Calculated properties

* monoclinic Hf0.5Zr0.5O2, space group P21/c, doped with gallium (6.25% of cation sites) and containing 1.56% compensating oxygen vacancies, epitaxial constraint: polar phase (001), biaxial strain -1%, orientation of lowest energy for this phase, 1 SQS, Hf15Zr15Ga2O63: DFT-PBEsol (remark: not checked against measurements) shortest edge of the pseudocubic cell 4.973 Å, middle edge of the pseudocubic cell 5.183 Å, longest edge of the pseudocubic cell 5.309 Å
* Zn(OSiH3)⁻ formation by electron attachment to gas-phase ZnCl(OSiH3) with loss of a neutral chlorine atom: PBE0-D3(BJ)//ωB97X-D3(BJ) (remark: not checked against measurements) thermochemical threshold energy at 0 K 2.35 eV
* Sn-segregated Cu(111)/Ti(0001) coincidence interface, one impurity atom per 0.66 nm², near-coincidence match of 4:3 surface cells, in-plane rotation 30°, misfit accommodated by straining the titanium -0.6% and -0.6%: DFT-r2SCAN (remark: not checked against measurements; an idealized interface, with no sites tried inside the Ti) segregation energy from a substitutional site in bulk Cu (negative if bound) (most stable site) -0.25 eV
* gas-phase dissociation ZrCp2Cl2 → ZrCp2Cl + Cl: PBE0-D3(BJ)//ωB97X-D3(BJ) (remark: not checked against measurements) bond dissociation energy at 0 K 4.32 eV